Computed values

PBE+D3(BJ) gives the neutral V_{Se} defect (site 8 of 8) in TaWMo₂Se₈ (space group P3m1, trigonal) (36-atom supercell) an average nearest-neighbor outward relaxation at the defect site of 0.003 angstrom and a maximum host-atom displacement Δr_max of 0.068 angstrom.
DFT-PBEsol gives CaBrCl (space group P2/m) (remark: doubtful: the cells may differ in a second way, such as a distortion that only some of them made, so their differences needn't come from the stated change) a static relative permittivity of 7.4.
r2SCAN+rVV10 predicts that the neutral Pt_{Sc} defect in CaScPt₄ (space group F4̄3m, cubic) (24-atom supercell) has a mean density of states in a window of roughly ±0.4 eV centred on EF of 0.625 states/eV per atom.
DFT-PBE predicts that Ti4CrFe2Ni (space group R3m) has a lowest ω_opt(Γ) (< 0 if imaginary) of 158.3 cm-1.
BLYP predicts that the Si_{Ga} defect (next to 3 P and 1 Sb) in ordered GaP₀.₅Sb₀.₅ (space group P3m1, trigonal) (site fraction 1/18) (remark: doubtful: it includes the strain energy of another functional's geometry) has a substitution energy E_sub of 1.25 eV.
DFT (LDA) predicts that the neutral Csᵢ defect in CsB₃C₅ (space group Amm2, orthorhombic) (supercell size: 36 atoms, reference: pure elements) (remark: doubtful: it includes the strain energy of another functional's geometry) has a defect formation enthalpy ΔHf of -1.39 eV.
rSCAN gives the Fe_{Mo} defect in a sheet of MoS₂ (25% Fe doping) an electron affinity (EA) of 5.34 eV.
PET-OMat-S+D3(BJ) (machine-learned potential) predicts that HfSSe (space group P3m1, trigonal) has an E_f of -1.52 eV/atom.